[r2SCAN+rVV10+SOC] YGeBi (Cmcm), (001) surface, 12.4 Å film (remark: doubtful: it includes the strain energy of another functional's geometry): surface energy = 0.77 J m⁻²
[DFT-PBEsol] Mg6AuGa (I4/mmm), (100) slab, 9.8 Å film: surface energy = 0.69 J m⁻²
[HISS] LaNiGe (P63/mmc), (11-20) slab, 4.1 Å film (remark: doubtful: it includes the strain energy of another functional's geometry): surface energy = 1.36 J m⁻²
[DFT (LDA)] BaYPt2 (P4/mmm), (110) slab, 7.5 Å film (remark: doubtful: it includes the strain energy of another functional's geometry): surface energy = 1.00 J m⁻²
[HSE12] BaMgCu2 (P63/mmc), (11-20) surface, 9.0 Å film (remark: doubtful: it includes the strain energy of another functional's geometry): surface energy = 0.64 J m⁻²
[hybrid DFT (HSE06)] Pd2Au4In3 (C2/c), (001) slab, 10.2 Å film (remark: doubtful: it includes the strain energy of another functional's geometry): surface energy = 0.81 J m⁻²
[DFT-PBEsol] BiSO3F (P21/m), (110) slab, 7.6 Å film: surface energy = 0.31 J m⁻²
[SevenNet-l3i5 (machine-learned potential)] La3NiSi3 (Imm2), (010) surface, 4.3 Å film: surface energy = 0.97 J m⁻²
[PET-OMat-S (machine-learned potential)] Nb2MnPd (P4/mmm), (110) slab, 6.1 Å film: surface energy = 1.92 J m⁻²
[hybrid DFT (HSE06)] Ti3MoC4 (R-3m), (11-20) surface, 6.1 Å film (remark: doubtful: it includes the strain energy of another functional's geometry): surface energy = 3.54 J m⁻²
[DFT-PBEsol] Ru4Ir (R-3m), (10-11) slab, 4.6 Å film: surface energy = 3.34 J m⁻²
[DFT (LDA)] CoCu2Al8 (C2/m), (001) slab, 14.9 Å film (remark: doubtful: it includes the strain energy of another functional's geometry): surface energy = 1.27 J m⁻²
[hybrid DFT (HSE06)] Sr2Ni2As2N (C2/m), (010) surface, 5.9 Å film (remark: doubtful: it includes the strain energy of another functional's geometry): surface energy = 0.96 J m⁻²
[mBEEF] HfTi2Al2 (P4/mbm), (100) slab, 11.1 Å film (remark: doubtful: it includes the strain energy of another functional's geometry): surface energy = 2.01 J m⁻²
[DFT-PBEsol] Y6Al2N (Fm-3m), (111) slab, 11.0 Å film: surface energy = 1.17 J m⁻²
[vdW-DF3-opt1] BiF2Cl (Cmcm), (001) surface, 7.2 Å film (remark: doubtful: it includes the strain energy of another functional's geometry): surface energy = 0.44 J m⁻²
[DFT (r2SCAN)] Co7Ga3 (C2/m), (010) slab, 8.1 Å film: surface energy = 1.90 J m⁻²
[r2SCAN+SOC] YAuIn (P-62m), (10-10) surface, 6.6 Å film (remark: doubtful: it includes the strain energy of another functional's geometry): surface energy = 1.38 J m⁻²
[hybrid DFT (HSE06)] LaCrOSe2 (C2/m), (010) slab, 7.7 Å film (remark: doubtful: it includes the strain energy of another functional's geometry): surface energy = 0.86 J m⁻²
[DFT-PBEsol] beta-PtO2, (001) slab, 6.3 Å film: surface energy = 2.41 J m⁻²
[HISS] Rh3GeBi2 (Cmc21), (100) slab, 11.6 Å film (remark: doubtful: it includes the strain energy of another functional's geometry): surface energy = 0.88 J m⁻²
[AM05] MgCd2Zn3S6 (P31m), (10-10) slab, 17.6 Å film (remark: doubtful: it includes the strain energy of another functional's geometry): surface energy = 0.36 J m⁻²
[DFT-PBEsol] CdZn4S3Se2 (I-4m2), (100) surface, 3.9 Å film: surface energy = 0.36 J m⁻²
[DFT-PBEsol] Zr2WSi2 (P4/mbm), (100) slab, 10.0 Å film: surface energy = 2.75 J m⁻²
[hybrid DFT (HSE06)] arsenopyrite-type FeAsSe, (001) slab, 10.8 Å film (remark: doubtful: it includes the strain energy of another functional's geometry): surface energy = 0.76 J m⁻²
[DFT (r2SCAN)] V4WIr5 (P4/mmm), (110) slab, 7.7 Å film: surface energy = 3.38 J m⁻²
[WC] Nb2CuSi2 (Immm), (100) slab, 7.3 Å film (remark: doubtful: it includes the strain energy of another functional's geometry): surface energy = 2.67 J m⁻²
[DFT (r2SCAN)] ordered InGa0.5Al0.5Se3 (C2/c), (001) slab, 5.3 Å film: surface energy = 0.15 J m⁻²
[PET-OMat-S (machine-learned potential)] Mg3Ag3Zn2 (Immm), (100) slab, 5.0 Å film: surface energy = 0.89 J m⁻²
[PET-OMat-S (machine-learned potential)] Mo4Cr3 (I4/mmm), (100) slab, 4.5 Å film: surface energy = 3.04 J m⁻²
[hybrid DFT (HSE06)] ScZr2Au6 (C2/m), (010) slab, 7.7 Å film (remark: doubtful: it includes the strain energy of another functional's geometry): surface energy = 1.04 J m⁻²
[DFT (r2SCAN)] Heusler TiNi2Ga (Fm-3m), (110) slab, 4.1 Å film: surface energy = 1.89 J m⁻²